First-principles data

A surface Si atom (bonded to 4 O, and to O of the adsorbate; 1.1 Å below the adsorbate-free surface's top heavy atom; one of 2 alike) beside intact adsorbed Hf(OMe)4 on dried a-SiO$_2$ with strained, exposed Si atoms and 1.4 free OH groups per nm² (surface coverage 0.69 nm⁻²) was studied in r2SCAN ΔSCF on r2SCAN+rVV10 geometries (remark: its lab check passed, but had no case like this; one small patch, and a learned potential made the glass; the surface is metastable, as it has a lower form; at best metastable, as a reacted form is lower), where its silicon 2p3/2 ionisation energy referred to the adsorbate-free surface's vacuum level after calibration against a single measured line equals 109.17 eV, its Si 2p3/2 CLS relative to the substrate component equals 0.36 eV, its initial-state Si 2p3/2 chemical shift referenced to the substrate signal equals 0.61 eV and its final-state (screening) contribution to the Si 2p3/2 binding energy shift from the substrate line equals -0.25 eV.